{"formula": "gas-phase dissociative ionization e⁻ + Ta(NtBu)(NMe2)2 → Ta(NtBu)(NMe2) + NMe2⁺ + 2 e⁻", "xc": "r²SCAN-D4//ωB97X-D3(BJ)", "remark": "not checked against measurements; a ground state's spin is unsure; the ion is taken intact, though it has a lower isomer", "thermodynamic threshold energy at 0 K [eV]": 12.54}
{"formula": "gas-phase electron-impact ion-pair formation C2F2 + e⁻ → CF⁺ + CF⁻ + e⁻", "case": "parent molecule: difluoroacetylene", "xc": "PBE0-D3(BJ)//ωB97X-D3(BJ)", "remark": "not checked against measurements", "thermodynamic threshold energy at 0 K [eV]": 13.90}
{"formula": "reaction TaI2(g) + e⁻ → TaI⁺(g) + I⁻(g) + e⁻", "xc": "ωB97M-V//ωB97X-D3(BJ)", "remark": "not checked against measurements; a ground state's spin is unsure", "thermodynamic threshold energy at 0 K [eV]": 7.88}
{"formula": "gas-phase dissociative electron attachment e⁻ + Ge(O)Me → GeMe + O⁻", "xc": "PBE0-D3(BJ)//ωB97X-D3(BJ)", "remark": "not checked against measurements", "thermodynamic threshold energy at 0 K [eV]": 3.19}
{"formula": "the gas-phase dissociative electron attachment e⁻ + GeH3(NH2) → GeH3 + NH2⁻", "xc": "r²SCAN-D4//ωB97X-D3(BJ)", "remark": "not checked against measurements", "thermodynamic threshold energy at 0 K [eV]": 2.78}
{"formula": "the gas-phase dissociative electron attachment e⁻ + SiF4(PMe3) → SiF3(PMe3)⁻ (as loosely held pieces) + F", "xc": "B2GP-PLYP-D3(BJ)//ωB97X-D3(BJ)", "remark": "not checked against measurements", "thermodynamic threshold energy at 0 K [eV]": 4.47}
{"formula": "gas-phase electron-impact dissociative ionization NbH3 + e⁻ → NbH2⁺ (rearranged) + H + 2e⁻", "xc": "B2GP-PLYP-D3(BJ)//ωB97X-D3(BJ)", "remark": "not checked against measurements; a structure keeps a stray imaginary mode", "thermodynamic threshold energy at 0 K [eV]": 9.69}
{"formula": "ionizing collision of an electron with a free CuHF molecule producing CuH + F⁺ + 2e", "xc": "PBE0-D3(BJ)//ωB97X-D3(BJ)", "remark": "not checked against measurements", "thermodynamic threshold energy at 0 K [eV]": 20.75}